DFT (PBEsol) gives CePtIn in P-62m a cell volume per atom of 21.9 Å³/atom.
SevenNet-0 (machine-learned potential) predicts that a substitutional Co impurity (site 1 of 3) in open-framework Si (Si24) in Cmcm (1 in every 60 substituted) has an energy of substitution of 0.27 eV.
DFT (PBEsol) gives LaYBiTe in R3m a lowest optical-branch frequency at the BZ center (negative for an imaginary mode) of 101.6 cm^-1.
r2SCAN+rVV10 predicts that N substituting for O (site 1 of 6) in CoI2O6 in P21 (1 in 24) (remark: doubtful: it includes the strain energy of another functional's geometry) has an energy of substitution of 3.86 eV.